Computed values

## Mo2TiS8 [No. 164]
r2SCAN+D3(BJ) results
volume: 23.5 Å³/atom

## Al4NiY2Ge2 [No. 139], ε_biax = -2.4% in the (110) plane
MS-B86bl results
remark: doubtful
density of states within about 0.2 eV of the Fermi level: 0.349 states/eV per atom

## AlCuAgNi [No. 47]
WC results
calculated band gap: 0.00 eV

## VZr4C3N2 [No. 166]
PET-OMAD-S (machine-learned potential) results
remark: without LO-TO splitting
highest zone-center phonon: 660 cm-1

## SnCdAg2STe3 [No. 8], Cm ordering, 67% unlike pairs
DFT (r2SCAN) results
volume: 31.3 Å³/atom

## LuCuSSe [C2/m], on the lattice of ScCuSSe
DFT (r2SCAN) results
mean distance to the nearest neighbour: 2.396 Å
mean distance from the Lu site to its 9 nearest neighbours: 2.847 Å

## Ti3Fe4Si [No. 229], at 15 GPa
DFT (PBEsol) results
density of states within about 0.2 eV of the Fermi level: 0.179 states/eV per atom

## Y2N3 [No. 164]
DFT (r2SCAN) results
lowest optical phonon at the zone centre (negative if imaginary): 92.30 cm⁻¹

## GaAlZn2Ag2Se6 [No. 1]
DFT (PBEsol) results
formation energy: -0.53 eV/atom

## FeIr3 [No. 63], ε_biax = -1% in the (001) plane
N12 results
density of states within about 0.4 eV of the Fermi level: 1.163 states/eV per atom
largest spin moment on one atom: 2.091 μB

## SnCdCu2S2Se2 [No. 1]
DFT (r2SCAN) results
lattice constant a: 5.711 Å
lattice constant b: 5.727 Å
lattice constant c: 6.875 Å
density: 5.276 g/cm³
mean distance to the nearest neighbour: 2.382 Å

## NiPt4Mn3 [No. 65], [100] axis strained by +3.6%, remaining dimensions unchanged
DFT (r2SCAN) results
calculated band gap: 0.00 eV

## Sn2SrRb2S4 [No. 12], ε_biax = +2% in the (001) plane
DFT (PBEsol) results
electron effective mass: 0.41 m_e

## SrHOCl [No. 186]
SevenNet-0 (machine-learned potential) results
volume: 19.3 Å³/atom

## C4O2S4 [P21/c], at 1 GPa
r2SCAN+D3(BJ) results
electron effective mass: 2.74 m_e

## Pd3Y2In [No. 123]
hybrid DFT (HSE06) results
volume: 20.3 Å³/atom

## BiGaIn6 [No. 123], ε_biax = -3% in the (100) plane
DFT (r2SCAN) results
remark: doubtful
energy relative to the unstrained cell: 1.557 meV/atom

## RuCrP [No. 62], ε_biax = +0.8% in the (001) plane
HLE16 results
magnetic moment: 0.00 μB/atom

## rock-salt GaTe, [110] axis strained by +1%, remaining dimensions unchanged
DFT (r2SCAN) results
calculated band gap: 0.00 eV
measured: unstrained GaTe (C2/m): band gap 1.66 eV (298 K)

## Al4GaPAs4 [No. 44]
DD-RSH-CAM results
calculated band gap: 2.17 eV

## Pt7Zr2 [No. 12]
MACE-MPA-0 (machine-learned potential) results
shear modulus (Hill average): 65.33 GPa
Young's modulus (Hill average): 176.0 GPa
Poisson's ratio (Hill average): 0.347
longitudinal speed of sound in a polycrystal: 4.107 km/s
transverse speed of sound in a polycrystal: 1.989 km/s
elastic Debye temperature: 257.3 K

## BiLi3O4 [No. 139]
SevenNet-0 (machine-learned potential) results
remark: without LO-TO splitting
highest zone-center phonon: 530 cm-1

## Al3Ga2P5 [No. 8]
hybrid DFT (HSE06) results
formation energy: -0.64 eV/atom

## GaAlNAs [No. 25], Pmm2 ordering, 67% unlike pairs
hybrid DFT (HSE06) results
density of states within about 0.4 eV of the Fermi level: 0.069 states/eV per atom

## NaAuTeSe2 [C2/c]
PET-OMat-S+D3(BJ) (machine-learned potential) results
remark: without LO-TO splitting
highest zone-center phonon: 231 cm-1

## FeRuSrP2 [No. 119]
MS-B86bl results
calculated band gap: 0.00 eV

## CoNiSi2 [P21/m]
optB88-vdW results
magnetic moment: 0.08 μB/atom

## In4PdNi2 [No. 166]
DFT (r2SCAN) results
density of states within about 0.2 eV of the Fermi level: 0.505 states/eV per atom
shear modulus (Hill average): 20.48 GPa
Young's modulus (Hill average): 57.33 GPa
elastic constant C11: 108.2 GPa
elastic constant C12: 88.09 GPa
elastic constant C13: 88.19 GPa

## Al4ZnP4S [No. 160]
DFT (PBEsol) results
calculated smallest direct gap: 2.115 eV

## Y2CsH7 [No. 65]
DFT-LDA results
calculated band gap: 1.78 eV

## PbAsSe [No. 52]
rev-vdW-DF2 results
formation energy: -0.01 eV/atom

## CuNiRhRu [No. 35]
r2SCAN-L results
remark: doubtful: it includes the strain energy of another functional's geometry
formation energy: 0.28 eV/atom